Computed values

orthorhombic Mg2SnO4 (magnesium orthostannate) (#55); rigid-ion Morse (force field); ΔE (vs. Fd-3m phase): -95.16 meV atom⁻¹
rhombohedral MgAl2O4 (magnesium aluminate) (#160); GAM; ΔE (vs. Fd-3m phase): 44.34 meV atom⁻¹
trigonal Ti2C (dititanium carbide) (#164); HSE06 (remark: doubtful: it includes the strain energy of another functional's geometry); ΔE (vs. Fd-3m phase): 51.14 meV atom⁻¹
Cu2In (Cmcm); HSE06 (remark: doubtful: it includes the strain energy of another functional's geometry); ΔE (vs. Fd-3m phase): 11.84 meV atom⁻¹